- RbCaAs (P4/nmm, #129), at a temperature of 300 K: r²SCAN+rVV10 frequency at 50% cumulative lattice thermal conductivity for 100 nm grains 74 1/cm, frequency at 90% cumulative lattice thermal conductivity for 100 nm grains 205 1/cm
- Nb3Ru4Cu (I4/mmm, #139): DFT-r2SCAN resistivity ρa at T = 300 K 31 uOhm cm, c-axis resistivity at 300 K 30 uOhm cm
- CuMgVO4 (Cmcm, #63): DFT-r2SCAN Cu a-axis RMS displacement at 298 K 0.193 angstrom, r.m.s. amplitude of vibration of copper parallel to the b axis at 298 K 0.135 angstrom, root-mean-square displacement of copper along the c axis at 298 K 0.099 angstrom, Mg a-axis RMS displacement at 298 K 0.083 angstrom, r.m.s. amplitude of vibration of magnesium parallel to the b axis at 298 K 0.082 angstrom, root-mean-square displacement of magnesium along the c axis at 298 K 0.076 angstrom
- BiMnO4 (I41/amd, #141): r²SCAN+U (remark: has imaginary modes) minimum phonon frequency (negative if imaginary) -25 1/cm
- Sr4OI6 (P63mc, #186): r²SCAN+rVV10 and r²SCAN electron–LO-phonon coupling constant αe 3.28, electron polaron binding energy 71 meV, polaronic electron mass 1.5 m_e, Fröhlich coupling constant α for holes 4.31, polaronic binding energy of a hole 94 meV, polaron effective mass mp* (holes) 4.1 m_e
- Mo2RhPt (Pmm2, #25): DFT-r2SCAN electron-phonon interaction constant λel-ph 0.37, proportion of the total e-ph coupling strength λ carried by the three lowest-lying branches 25 %, critical temperature for superconductivity 0.18 K, anisotropic Tc 0.37 K, critical temperature Tc estimated with McMillan's equation 0.21 K, superconducting transition temperature from the Allen–Dynes formula 0.21 K
- Cu(HSeO3)2 (P21/c): r²SCAN+rVV10 vibrational Helmholtz energy A_vib at 50 K 109 meV atom⁻¹, vibrational Helmholtz energy A_vib at 100 K 107 meV atom⁻¹, vibrational Helmholtz energy A_vib at 200 K 97 meV atom⁻¹, vibrational Helmholtz energy A_vib at 298 K 81 meV atom⁻¹, vibrational Helmholtz energy A_vib at 600 K 0.0 meV atom⁻¹, vibrational Helmholtz energy A_vib at 1000 K -158 meV atom⁻¹
- B20 PtAl: DFT-r2SCAN average vibrational frequency of the platinum atoms 108 1/cm, average vibrational frequency of the aluminum atoms 292 1/cm
- NiTi2O5 (C2/c, #15), at a temperature of 300 K: r²SCAN+U 100 × F_cubic/F_harmonic at classical thermal displacements 15, four-phonon share of heat-carrying phonon scattering in per cent 5, percentage contribution of tunneling to thermal conductivity 8
- ordered Sr0.75Ca0.25S (P4/mmm, #123), at a temperature of 300 K: r²SCAN+rVV10 frequency at 50% cumulative lattice thermal conductivity for 100 nm grains 88 1/cm, frequency at 90% cumulative lattice thermal conductivity for 100 nm grains 147 1/cm
- CuH (P63mc, #186), mobile electrons: r²SCAN + SOC (remark: The undoped crystal's own electrons and holes change the coefficient by 10 μV/K or more up to 10¹⁸ per cm³ at 600 K and up to 10¹⁹ at 900 K, and the second set's often at heavier doping and lower temperature too. Those values hang on the gap, and on giving electrons and holes the same relaxation time. r2SCAN usually makes a gap too narrow. HSE06 gives these bands a gap of 1.46 eV) Seebeck coefficient α for a doping density of 1e+18/cm³ at 300 K -503 uV/K, Seebeck coefficient α for a doping density of 1e+19/cm³ at 300 K -306 uV/K, Seebeck coefficient α for a doping density of 1e+20/cm³ at 300 K -126 uV/K, Seebeck coefficient α for a doping density of 1e+21/cm³ at 300 K -28 uV/K
- RbZn2(BO3)Cl2 (R32, #155): DFT-r2SCAN centre wavenumber of the strongest Raman band 93 1/cm, area % of the strongest Raman peak 61, scattering efficiency of the most intense Raman band 53 ×10⁻⁹ per cm per sr, Raman scattering efficiency integrated over the whole spectrum 87 ×10⁻⁹ per cm per sr, average electronic permittivity εel 2.39